Computed values

At the DFT (r2SCAN) level, diffusion of the interstitial H along the Σ9 (221)[1-10] symmetric tilt grain boundary in CsCl-type NiAl (remark: not checked against measurements) shows a segregation energy from the same defect in bulk NiAl (negative if bound) of -0.57 eV.